Simulation summary

Task: estimate the r2SCAN with semicore states result for an O atom (bonded to 1 In and 3 Zn at 1.97 to 2.12 Å) in In-Ga-Zn oxide (amorphous, 5:1:6 metal atomic ratio) (pristine, quenched model 1) (remark: such values missed their lab check; a learned potential made the glass).
Answer: NQCC C_Q for ¹⁷O 3.21 MHz

Task: estimate the harmonic transition-state theory on rev-vdW-DF2 result for HCl* → Cl* + H* on N-precovered Rh(111) (6.0 N/nm²) (periodic surface cell of 1.01 square nanometres) (remark: this method missed its lab check on clean surfaces' barriers; the layer rearranges into a lower form than its reference; the layer has a lower arrangement that the search missed).
Answer: log10 kb (s⁻¹ per site, unit coverages) at 300 °C 7.9

Task: estimate the HSE06 on r2SCAN+rVV10 geometries result for a vacant O site at the 180° domain wall lying in the (010) plane of the polar o-phase (Pca2₁) of Hf₀.₅Zr₀.₅O₂ (with the tetragonal pattern reversed and the polar layers in register, which is locally Pbca, cations ordered in planes that alternate along c, at +1% biaxial strain across the polar axis, charge 0, defect at (0.25, 0.25, 0.25) of the non-polar parent's cell, 4-fold O site, one defect per 53 Å² of wall, wall moving with oxygen crossing the cation plane) (remark: not checked against measurements).
Answer: barrier to the wall stepping through the defect in the more favourable direction 0.930 eV, energy barrier for the domain wall to step through the defect in the harder direction 0.939 eV, overall DW propagation barrier across the defect site (easier direction) 0.930 eV, overall activation energy for the domain wall to cross the defect, harder direction 0.939 eV and Eb of the pristine domain wall (same wall area) 0.897 eV

Q: What does GGA-PBEsol give for the step along [011] on the Al-ended (100) surface of nickel monoaluminide (NiAl) (space group Pm3̄m) (step of single-layer height, not reconstructed, (5 1̄ 1) vicinal model, terrace width = 10.1 Å, energetically preferred edge termination (PBEsol, midpoint chemical potentials), lowest edge coordination number 7 at Al, step excess ΔN_Al = −1 per period with respect to bulk and terraces, reported for the Al site of coordination number 7 (r_cut = 2.98 Å))?
A: The outward relaxation perpendicular to the vicinal surface relative to the bulk-terminated position is -0.13 angstrom and the mean bond-length relaxation (d − d_bulk)/d_bulk is -2.3 %.

Q: What does HSE give for one N atom replacing one O atom in amorphous In-Ga oxide (In:Ga atomic ratio 1:1) (at an O site originally bonded to Ga at 1.82 Å, In at 2.03 Å, Ga at 2.11 Å) (remark: a learned potential made the glass; not checked against measurements, and a related check on crystals missed; one site in one model; includes a lasting rearrangement of the glass)?
A: The (+1/-1) charge transition level above the VBM is 2.03 eV.

Q: What does PBEsol on HSE06 geometries give for a vacancy of Al in θ-Al2O3 (space group C2/m) (charge -1, spin 1, on the Al site with 4 O at a mean 1.77 Å, about C2h symmetry, nucleus: Al with 6 O at 1.85 to 2.02 Å, 1.89 Å from the atom with the most spin, mean of 4 alike) (remark: the isotropic part lacks core polarization)?
A: The ²⁷Al isotropic hyperfine coupling constant is -11.5 MHz and the b(²⁷Al) = (A∥ − A_iso)/2 is 0.51 MHz.

Task: estimate the rev-vdW-DF2 result for CH₂CHCO on the (0001) surface of ruthenium (remark: this method missed its lab check; some starts fell apart, so it may be short-lived).
Answer: formation energy referenced to gas-phase CH₄, H₂O and H₂ 2.42 eV

Q: What does r²SCAN give for H diffusion along the Σ11 (113)[1-10] symmetric tilt grain boundary in fcc Al (remark: this method missed its lab check)?
A: The E_segr vs the solute in its ground-state site in bulk Al (<0 = bound) is -0.25 eV.

Task: estimate the transition-state theory on rev-vdW-DF2//r2SCAN+rVV10 result for the reaction Zr(NMe2)4 → C8H23N4Zr* + H* (by C-H scission; Zr(NMe2)4 = tetrakis(dimethylamido)zirconium) at a full inhibitor layer of bis(dimethylamino)dimethylsilane (bound by SiMe2(NMe2)2 → SiC4H12N* + C2H6N*; 1.3 per nm²), less one molecule per cell, on clean W(110) (in-plane cell area 1.48 nm², pressure of the gas 10 Pa) (remark: not checked against measurements; its electronic state is in doubt; with estimated vibrations).
Answer: log10 of the net turnover frequency in s⁻¹ at 150 °C, neglecting competing reactions 4.2, log10 of the net turnover frequency in s⁻¹ at 250 °C, neglecting competing reactions 4.1 and log10 of the net turnover frequency in s⁻¹ at 350 °C, neglecting competing reactions 4.1

Q: What does ωB97M-V/SMD//B3LYP-D4 give for the aqueous cleavage of the Ga-P bond of Ga(OH)2(H2O)-PH2 (a cluster model of GaP) by water (helped by NH3) (3 further explicit waters, etchant at 1 mol/L, hydrolysis) (remark: this method missed its lab check; includes the metal's uptake of water; the metal may hold too few waters)?
A: The Gibbs free energy of the reactant complex relative to the separated reactants at 25 °C is -22.0 kJ/mol, the relative Gibbs free energy of transition state 1 (H transfer, 25 °C, separated reactants = 0) is 57.5 kJ/mol, the ΔG of INT relative to isolated reactants at 25 °C (bond uncleaved, no new non-water ligand on the metal) is 4.6 kJ/mol and the Gibbs free energy of the product complex relative to the separated reactants at 25 °C is -25.4 kJ/mol.

Q: What does PBEsol on r2SCAN+rVV10 geometries give for a freestanding (101̄0)-oriented film of wurtzite GaN (P63mc, 6 cation layers thick) (2×1 supercell, 2 NH₃ adsorbed on each surface per 33 Å² cell) (remark: not checked against measurements)?
A: The surface formation energy (mean of both faces, relative to the crystal and free NH3 at 0 K) is -0.09 J/m^2, the energy relative to bulk wurtzite (P63mc) and isolated NH₃ at 0 K is -15.4 meV per cation and the binding energy per adsorbed NH₃ relative to the pristine film (negative for favorable binding) is -1.919 eV.

Task: estimate the RPBE result for P substituting for Si at the coincidence interface of C54 TiSi2(001) with Ru(0001) (one solute atom per 0.79 nm², matched at 1:3 surface cells, rotated by 29.9°, Ru strained by 2% and 1.4%, with a the shortest axis and c the longest) (remark: the same calculation in r2SCAN missed its lab check; an idealized interface, with no sites tried inside the Ru; the conductor would break within itself first).
Answer: Δ(2γ_int) per solute atom in the Rice-Wang model, solute on the TiSi₂ fracture surface (negative = embrittling) -0.36 eV

Task: estimate the r2SCAN+rVV10//rev-vdW-DF2 result for the reaction MoO2Cl2* → MoOCl2* + O* on Si-terminated Mo5Si3(110) (remark: this method puts whole depositions too far uphill).
Answer: energy of reaction with all species adsorbed separately -1.06 eV

Q: What does LC-ωPBE-D3(BJ)/SMD//B3LYP-D4 give for the aqueous cleavage of the Ga-N bond of [Ga(OH)3-NH2]⁻ (a cluster model of GaN in an alkali) by HCl (3 further explicit waters, etchant at 1 mol/L, its parts already together, a path on which the metal first binds the new group) (remark: this method missed its lab check; includes the metal's uptake of water; the metal may hold too few waters)?
A: The Gibbs free energy of the reactant complex relative to the separated reactants at 25 °C is -106.9 kJ/mol, the Gibbs free energy of the first transition state (Ga-Cl bond formation) relative to the separated reactants at 25 °C is -98.0 kJ/mol, the relative Gibbs energy ΔG of the intermediate (bond uncleaved, incoming non-water group bound to the metal, 25 °C, separated reactants as zero) is -103.0 kJ/mol, the Gibbs free energy change ΔG on going from the separated reactants to the second TS (Ga–N scission) at 25 °C is -70.4 kJ/mol and the Gibbs free energy of the product complex relative to the separated reactants at 25 °C is -88.7 kJ/mol.

Q: What does ωB97X-D3(BJ) give for gaseous Zr(NEtMe)4⁺ (doublet, cation of: tetrakis(ethylmethylamido)zirconium (TEMAZ))?
A: The Zr partial atomic charge (Hirshfeld) is 0.67 e, the least positive Hirshfeld charge on one ethylmethylamido ligand is -0.02 e, the most positive Hirshfeld charge on one ethylmethylamido ligand is 0.39 e, the Zr Hirshfeld spin population is 0.00, the lowest Hirshfeld spin population on one ethylmethylamido ligand is 0.01 and the highest Hirshfeld spin population on one ethylmethylamido ligand is 0.93.

Q: What does GGA-PBEsol give for monoclinic (P21/c) Hf0.5Zr0.5O2 with Ge on 3.12% of the cation sites (stress-free, one quasi-random Zr16Hf15GeO64 cell)?
A: The mean strain-clamped static permittivity, electronic plus ionic is 19.5, the lowest principal static dielectric constant at constant strain is 16.2, the intermediate principal component of the static permittivity tensor (clamped) is 20.0 and the largest principal low-frequency dielectric constant, clamped (fixed strain) is 22.3.

Q: What does PBEsol on HSE06 geometries give for a substitutional Cr impurity at the Si site (CrSi) in α-quartz silicon(IV) oxide (space group P3₂21) (charge -1, spin 3/2, about C2 symmetry, nucleus: Cr with 4 O at 1.83 to 1.85 Å, part of the defect and with the most spin) (remark: transition-metal guests' couplings missed their lab check; the orbital term is left out, and may be large)?
A: The isotropic component of the chromium-53 hyperfine tensor is 23.6 MHz and the anisotropic hyperfine constant b of ⁵³Cr (A∥ = a + 2b) is 4.61 MHz.

Q: What does optB88-vdW//rev-vdW-DF2 give for SiClF_ads → SiF_ads + Cl_ads on silicon-terminated tetragonal MoSi₂(112) (remark: not checked against measurements; the surface itself rearranges)?
A: The energy of reaction with all species adsorbed separately is -0.10 eV.

Task: estimate the PBEsol ΔSCF on r2SCAN+rVV10 geometries result for a Cl atom (bonded to Si) of intact adsorbed SiH2Cl2 on clean Mo(110) (coverage = 0.89/nm2) (remark: its lab check passed, but had no case like this; at best metastable, as a reacted form is lower).
Answer: chlorine 2p3/2 electron binding energy below the Fermi level after calibration against a single experimental peak 199.10 eV

Task: estimate the rev-vdW-DF2 on r2SCAN+rVV10 geometries result for the reaction Si-H + HBr → Si-Br + H2 of one molecule with one Si-H bond in hydrogenated amorphous silicon nitride (SiN:H) with 20% H (modelled as Si44N62H26) (lowest found in a search over such bonds) (remark: barely checked against measurements; the glass is a bond-switching model; probably about 0.2 eV too low, to judge by coupled cluster on molecules; the molecule may have easier ways to react).
Answer: transition-state energy relative to the gas-phase molecule and pristine glass 0.74 eV

Q: What does rev-vdW-DF2//r2SCAN+rVV10 give for the reaction Cl(g) → Cl(surface) on Ag(100) surface carrying 3.0 adsorbed chlorine atoms per nm², with no termination before adsorption (in-plane supercell area: 1.33 nm2) (remark: r2SCAN+rVV10 missed its lab check)?
A: The mean ΔE_rxn from zero up to this coverage is -3.22 eV.

Q: What does r²SCAN give for a Ti interstitial defect (Tiᵢ) in tetraboron carbide (B₄C) (space group Cm) (remark: the spin is unsure; a lower state may be missing)?
A: The m_loc(Ti), q = +3, PAW-sphere projection is 0.65 Bohr magnetons, the m_loc(Ti), q = +1, PAW-sphere projection is 0.54 Bohr magnetons and the m_loc(Ti), q = -1, PAW-sphere projection is 0.52 Bohr magnetons.

Task: estimate the rev-vdW-DF2 result for subsurface interstitial H under the Al-terminated Al3Ti(110) surface (1.4 H atoms/nm², most stable site up to 2.15 Å deep).
Answer: largest shift in a host atom's position 0.29 angstrom and elastic energy of the host crystal 0.17 eV

Q: What does r²SCAN give for Ag on Si's site next to interstitial H in diamond cubic Si (space group Fd-3m) (net spin 1 μB at charge -1 and 0 μB at charge -2) (remark: one charge would lose its carrier to a band; this level is far from its measurements; such values missed their lab check)?
A: The reorganization energy in charge state -1, from the optimized geometry of charge state -2 is 0.09 eV, the dimensionless Huang–Rhys coupling constant S for the defect relaxing in charge state -1 from its charge -2 geometry is 4.3, the energy of the effective phonon mode at charge -1, 1D configuration coordinate for the -1/-2 transition is 20 meV, the reorganization energy in charge state -2, from the optimized geometry of charge state -1 is 0.09 eV, the dimensionless Huang–Rhys coupling constant S for the defect relaxing in charge state -2 from its charge -1 geometry is 4.4 and the energy of the effective phonon mode at charge -2, 1D configuration coordinate for the -1/-2 transition is 20 meV.

Q: What does ωB97M-V/C-PCM//B3LYP-D4 give for Ge-O bond breaking by OH⁻(aq) in GeO₂ modeled as a GeCl₂(OH)-OGeH₃ cluster (associative pathway, 3 additional explicit waters, etchant concentration 1 mol/L) (remark: this method missed its lab check)?
A: The Gibbs free energy of the third intermediate (adduct) relative to the separated reactants at 25 °C is -56.5 kJ/mol, the Gibbs free energy of the fourth transition state (Ge-O bond cleavage) relative to the separated reactants at 25 °C is -45.8 kJ/mol and the Gibbs free energy of the product complex relative to the separated reactants at 25 °C is -77.1 kJ/mol.

Task: estimate the HSE result for O_ad on free-standing ML WSi₂N₄ (remark: not checked against measurements).
Answer: neutral-state formation energy with gaseous O₂ as the reference phase 1.10 eV

Q: What does ωB97X-D3(BJ) give for the pre-reaction complex of the gas-phase ligand exchange NbF₅ + SiH₂Cl₂ → NbClF₄ + SiH₂ClF (spin singlet)?
A: The Nb–F distance (bond broken in the reaction) is 1.88 angstrom, the MBO of the Nb–F bond that breaks in the reaction is 0.85, the Si–Cl distance (bond broken in the reaction) is 2.09 angstrom, the MBO of the Si–Cl bond that breaks in the reaction is 0.96, the Nb-Cl bond distance (bond that forms during the reaction) is 2.79 angstrom and the Nb-Cl MBO (bond formed on reaction) is 0.35.

Q: What does r2SCAN+rVV10 give for a surface O atom (bonded to 3 Hf, and to Zr of the adsorbate; 1.3 Å below the adsorbate-free surface's top heavy atom) beside reacted Zr(NMe2)4 (split into C6H18N3Zr (on Hf and O) and C2H7N (with H from the slab, with no bond to the surface)) on hydroxylated monoclinic HfO2(-111), with 2.3 terminal OH and 2.3 bridging OH per nm² (coverage 0.76 per nm²) (remark: other products may be lower)?
A: The minimum O–Hf bond length is 2.20 angstrom, the longest O–Hf bond length is 2.27 angstrom and the O(surface)-Zr(adsorbate) bond distance is 2.23 angstrom.

Task: estimate the rev-vdW-DF2 result for Pd grown pseudomorphically on Ag(100) (remark: the same calculation in r2SCAN+rVV10 missed its lab check on wetting).
Answer: ΔEf (ML 1) per atom vs. unstrained bulk metal, negative for wetting 0.31 eV, ΔE per atom for adding monolayer 2 from unstrained bulk metal 0.07 eV, ΔE per atom for adding monolayer 3 from unstrained bulk metal 0.02 eV, Δγ = (EML/sub − E_sub − N E_bulk)/A 0.59 J/m^2, average energy per atom to desorb the whole first monolayer as free atoms 3.71 eV and overlayer-to-subsurface energy difference per atom, E_sub − E_surf, for the first ML capped by one substrate layer -0.45 eV

Task: estimate the B3LYP-D4/C-PCM with no outer waters result for aqueous [AuCl3(H2O)] (square planar, singlet).
Answer: length of the shortest Au–Cl bond 2.274 angstrom, longest bonded Au–Cl distance 2.325 angstrom and Au–OH₂ distance 2.101 angstrom

Task: estimate the HSE06 on r2SCAN+rVV10 geometries result for a vacuum-separated Hf₀.₅Zr₀.₅O₂ (011) slab containing 8 cation planes and constructed from the non-centrosymmetric orthorhombic structure (space group Pca2_1) (spontaneous polarization along c, Hf/Zr/Hf/Zr plane sequence, 2 OH⁻/37 Å² added to the + face, 2 H⁺/37 Å² to the − face) (remark: not checked against measurements; sensitive to the arrangement of H; the k-mesh can miss a band edge).
Answer: bulk-referenced electron affinity (positive polarization face) 1.04 eV and bulk-based EA of the negatively polarized surface 0.13 eV

Task: estimate the PBEsol on r2SCAN geometries result for slip by [010] on (001) in nickel monosilicide (NiSi) (space group Pnma) (slip between adjacent atomic layers 0.93 Å apart, cell setting with b < a < c) (remark: not checked against measurements).
Answer: unstable stacking fault energy γ_usf with in-plane relaxation also allowed 1412 mJ/m²